First-principles data

1. Cp-covered Ir(111), surface cell area 1.61 nm²: optB88-vdW//rev-vdW-DF2 (remark: not checked against measurements) mean formation energy per adsorbate (4.3 per nm², against CH4(g) and H2(g)) 5.10 eV
2. gaseous As(iPr)Cl2, name: dichloro(isopropyl)arsine: binary-encounter-Bethe (BEB) theory on Hartree-Fock orbitals with an ωB97M-V threshold (remark: not checked against measurements) total electron-impact ionization cross section at 70 eV 17.4 Å², total electron-impact ionization cross section at 100 eV 16.8 Å², total electron-impact ionization cross section at 200 eV 13.0 Å², total electron-impact ionization cross section at 500 eV 7.49 Å², total electron-impact ionization cross section at 1000 eV 4.50 Å²
3. reaction NH* → H* + N* on Mo/Si-terminated tetragonal MoSi2(110): harmonic transition-state theory on RPBE//rev-vdW-DF2 log10 of the forward rate constant in s⁻¹ (200 °C) -0.8, log10 of the forward rate constant in s⁻¹ (300 °C) 1.6, log10 of the forward rate constant in s⁻¹ (400 °C) 3.3, log10 of the backward rate constant in s⁻¹ (300 °C, per site at unit coverages) 2.1
4. a free-standing (112) film of 8 cation layers cut from tetragonal (P42/nmc) Hf0.5Zr0.5O2, indexed on a 3.6 × 3.6 × 5.2 Å cell, Hf and Zr in alternate planes, with 3 NH3 taken up on each face per 37 Å² cell: PBEsol on r2SCAN+rVV10 geometries (remark: not checked against measurements; it may have no barrier to the lower form; rough, as the bare film leaves this phase; only metastable) energy change from the bare film (per NH3 taken up, negative if favorable) -0.808 eV
5. gas-phase silyl group transfer between SiCl(CH3)3 and SiH4 producing CH3Si(CH3)2SiH3 and HCl: PW6B95-D3(BJ)//ωB97X-D3(BJ) (remark: not checked against measurements) reaction enthalpy at 298 K 117.4 kJ/mol
6. gas-phase reaction Al(triaz)3 → Al(triaz)2 + triaz, triaz: 1,3-diisopropyltriazenido: a collision-limit estimate on ωB97M(2)//PBE0-D3(BJ) (remark: not checked against measurements) log10 of an upper bound on the high-pressure rate constant in s⁻¹ (200 °C) -27.0, log10 of an upper bound on the high-pressure rate constant in s⁻¹ (300 °C) -18.2, log10 of an upper bound on the high-pressure rate constant in s⁻¹ (400 °C) -12.1
7. Si-O bond breaking by H2O2(aq), without O-O scission, in SiO2 modeled as a Si(OSiH3)2(OH)-OSiH3 cluster, extra explicit waters: 3, etchant: 1 M, mechanism: associative: ωB97M-V/C-PCM//B3LYP-D4 (remark: this method missed its lab check; the change with temperature is unreliable) log10 of the Eyring rate per bond in s⁻¹ (80 °C, 1 mol/L of etchant) -1.9
8. diffusion of the interstitial H along the Σ13 (510)[001] symmetric tilt grain boundary in rock-salt TiN: RPBE (remark: not checked against measurements) migration barrier (along [001]) 1.01 eV
9. CCCCC* dissociation into CCCC* and C* on the Si-terminated NbSi2(10-12) surface: RPBE//rev-vdW-DF2 (remark: not checked against measurements) reaction energy (each species adsorbed separately) -0.35 eV
10. reaction Ru(MeCp)2* → Ru(cyclo[C(CH2)CHCHCHCH])(MeCp)* + H* on Ru(0001): RPBE//rev-vdW-DF2 (remark: this method puts whole depositions too far uphill) reaction energy (each species adsorbed separately) -0.96 eV
11. gas-phase dissociative ionization e⁻ + ZrCl4(NMe3) → ZrCl4⁺ + NMe3 + 2 e⁻: ωB97M-V//ωB97X-D3(BJ) (remark: not checked against measurements) thermochemical threshold energy at 0 K 12.36 eV
12. ZrO2 (Pca2₁) doped with Ti at 12.5% of the cation sublattice, (111)-oriented film at -2% biaxial strain, single Zr28Ti4O64 special quasirandom structure: r2SCAN+rVV10 (remark: not checked against measurements) mean static permittivity (at fixed strain) 27.3, static permittivity normal to the film (at fixed strain) 28.8, mean optical permittivity 5.31, static permittivity along the long axis a (at fixed strain) 23.1, static permittivity along b (at fixed strain) 28.4, static permittivity along the polar axis c (at fixed strain) 30.3
13. c-Si, interstitial Y atom, charge +2, spin 1/2, about C3v symmetry, nucleus: Si with 4 Si at 2.35 to 2.36 Å, 6.11 Å from the atom with the most spin, mean of 6 alike: PBEsol on HSE06 geometries (remark: the isotropic part lacks core polarization) isotropic ²⁹Si hyperfine coupling a -7.80 MHz, axial ²⁹Si hyperfine coupling b (A∥ = a + 2b) -0.40 MHz
14. amorphous SiO2 with 4.1 OH per nm², reaction OH* + EtSH → SEt* + H2O (EtSH = ethanethiol), 1.45 nm² cell: ωB97M-V//r2SCAN+rVV10 (remark: r2SCAN+rVV10 missed its lab check on barriers; one patch of a glass that a learned potential made; the slab has a lower form) activation barrier (from the adsorbed state) 1.83 eV, transition-state energy (relative to the separated reactants) 1.03 eV
15. IrAl(110) slab with one Br atom substituted at the Ir site 4.4 Å below its Al/Ir-terminated surface: BEEF-vdW on rescaled rev-vdW-DF2 geometries (remark: the same calculation in rev-vdW-DF2 missed its lab check on pure metals) substitution energy (Br taken from gaseous HBr minus ½ H2, Ir returned to solid Ir) 6.26 eV
16. W (Im-3m), W-site Sn impurity at the mixed dislocation (b = 1/2⟨111⟩, character angle 71°), 1/2⟨111⟩(110) slip system, dislocation line along ⟨111⟩, one defect every 8.2 Å along the dislocation: r2SCAN on PBEsol geometries (remark: this method missed its lab check) binding energy to the dislocation (positive if they attract) 1.31 eV
17. amorphous In2O3, In atom (bonded to 5 O; 3.20 Å from the defect) at interstitial H (charge -1; as a hydroxyl; nearest metals In at 2.9 Å, In at 2.9 Å, In at 2.9 Å, In at 3.0 Å and In at 3.0 Å): r2SCAN meta-GGA (remark: such values missed their lab check, which had only other elements; a learned potential made the glass; it may ionize in a larger cell; metals trap two of the electrons, and in HSE06 such forms are almost never as stable as charge +1; includes a lasting rearrangement of the glass) quadrupole coupling C_Q of ¹¹⁵In -139 MHz, field-gradient asymmetry η 0.55
18. neutral P atom interacting with a neutral Lu atom in vacuum, most stable electronic state found, E = 0 for the dissociated atoms: scalar-relativistic r2SCAN (remark: not checked against measurements) interaction energy (0.6 Å apart) 817.1 eV, interaction energy (0.7 Å apart) 478.8 eV, interaction energy (0.8 Å apart) 296.5 eV, interaction energy (0.9 Å apart) 187.7 eV, interaction energy (1 Å apart) 118.7 eV, interaction energy (1.1 Å apart) 74.99 eV
19. N on O's site in amorphous InGaZnO4, at an O site originally bonded to Ga at 1.82 Å, In at 2.10 Å, In at 2.11 Å: DD-PBE0 (remark: a learned potential made the glass; not checked against measurements, and a related check on crystals missed; one site in one model) transition level below conduction band (+1/-1) 1.17 eV, transition level above valence band (+1/-1) 2.13 eV
20. I41/amd TiO2 (anatase) as a freestanding (101) slab 4 cation layers thick, 1 adsorbed NH3 per face in a 2×1 cell (39 Å²): LDA on r2SCAN+rVV10 geometries (remark: not checked against measurements; sensitive to the arrangement of H) magnitude of the difference between its faces' vacuum levels 0.03 eV
21. Li and Hf co-doped wurtzite GaN (2.08% and 4.17% of cation sites, respectively), stress-free, Ga45Hf2LiN48 SQS supercell, one configuration: r2SCAN+rVV10 density 6.303 g/cm³, effective polar phonon frequency (perpendicular to c) 548 cm-1, effective polar phonon frequency (along c) 517 cm-1
22. reaction Ti(CH3CH(CH3)O)2* + H* → Ti(CH3CH(CH3)O)* + CH3CH(CH3)OH* on Al-terminated γ-TiAl(110): r2SCAN+rVV10//rev-vdW-DF2 (remark: the same calculation in rev-vdW-DF2 missed its lab check; the energy of spin polarization is rev-vdW-DF2's; the saddle is only one stage's, and another may be higher; DFT didn't follow the whole path; the slab's lower magnetic state isn't used) activation barrier from the separately adsorbed reactants 2.59 eV
23. dissociative electron attachment to gas-phase SiF3(O2CH) forming O2CH⁻ and SiF3: CCSD(T)//ωB97X-D3(BJ) (remark: not checked against measurements) thermochemical threshold energy at 0 K 2.02 eV
24. rhombohedral InGaZnO4 (R3m) with Nb substituting for 11.1% of the Zn (1.4×10²¹ dopants per cm³), crystalline, separate Ga and Zn layers, periodic dopants (q = 0), undoped r2SCAN cell, w/o SOC: r2SCAN meta-GGA (remark: not checked against measurements) mean energy of the lowest majority-spin Nb d level in the conduction band (above the valence band edge) 3.26 eV, bottom of the lowest majority-spin Nb d level in the conduction band (above the valence band edge) 3.18 eV, top of the lowest majority-spin Nb d level in the conduction band (above the valence band edge) 3.42 eV, filling of the lowest majority-spin Nb d level in the conduction band 91 %, share on Nb of the lowest majority-spin Nb d level in the conduction band 76 %
25. SiF4/Mo(111): r2SCAN+rVV10//rev-vdW-DF2 (remark: the same calculation in rev-vdW-DF2 missed its lab check) adsorption energy (negative if bound) -0.49 eV, formation energy (against HF(g), SiH4(g) and H2(g)) -6.03 eV
26. m-ZrO2 (space group P21/c) with uncompensated oxygen vacancies at 1.56% of oxygen sites, lattice-matched to the (001) plane of the polar phase at +2% biaxial strain, in its own lowest-energy orientation, Zr32O63 supercell: r2SCAN+rVV10 (remark: not checked against measurements) shortest edge of the pseudocubic cell 5.155 Å, middle edge of the pseudocubic cell 5.163 Å, longest edge of the pseudocubic cell 5.375 Å
27. reconstruction of the clean β-phase Si3N4 (0001) face, with 5.3 N removed per nm² and 3 F put in place of each, 1.50 nm² surface cell: HSE06//r2SCAN+rVV10 (remark: a rebuilt layer, which a real surface needn't reach) shift of the vacuum level from the unmodified surface (against the potential deep in the slab) 1.47 eV
28. sapphire (Al2O3), substitutional C on the Al site complexed with substitutional C on the Al site, defect charge +2, local symmetry Ci: RPBE at r2SCAN's lattice mean distance from C to 2 O neighbours (for the other of the defect's two C) 1.297 Å, mean distance from C to 2 O neighbours (for one of the defect's two C) 1.297 Å
29. tetragonal (P42/nmc) Hf0.5Zr0.5O2 with uncompensated vacancies on 3.12% of the O sites, clamped to the polar phase's (111) plane at +2% biaxial strain, in its own lowest orientation, one quasi-random Hf16Zr16O62 cell: r2SCAN meta-GGA (remark: the same calculation in r2SCAN+rVV10 missed its lab check; the tetragonal cell is distorted, and is tetragonal only on average) mean static permittivity (at fixed strain) 33.1, static permittivity normal to the film (at fixed strain, with its fourfold axis at about 55° to the film's normal) 31.8, lowest principal static permittivity (at fixed strain) 19.0, middle principal static permittivity (at fixed strain) 38.6, highest principal static permittivity (at fixed strain) 41.8
30. layered hexagonal Al0.67Sc0.33N with Si donors on 18.8% of the cation sublattice and compensating metal-site vacancies on 6.25% of it, flat layers imposed, stress-free, Al20Sc16Si9N48 SQS supercell, one configuration: r2SCAN+rVV10 mean Bader charge of Al 2.51 e, mean Bader charge of Sc 1.88 e, mean Bader charge of Si 3.12 e, mean Bader charge of N -2.26 e
31. HfO2 in the polar orthorhombic Pca2_1 phase, (001) layer biaxially strained by -1%: r2SCAN meta-GGA (remark: not checked against measurements) lattice constant a 5.194 Å, lattice constant b 4.980 Å, lattice constant c 5.091 Å
32. gaseous WH3⁺, quintet, rearranged, cation of: tungsten trihydride: ωB97M-V//ωB97X-D3(BJ) (remark: the singlet is spin-contaminated, so the true gap may differ much; a ground state's spin is unsure) electronic energy of the singlet relative to the quintet 0.43 eV